Simulation summary

Within rev-vdW-DF2, VSi2C2Sn (#156) is found to have a theoretical density of 4.978 g/cm³, an avg. NN distance rNN of 2.052 Å, a lattice constant a of 3.085 Å, a length of lattice vector c of 20.22 Å and a mean first-shell distance ⟨R⟩ for the V site of 2.546 Å.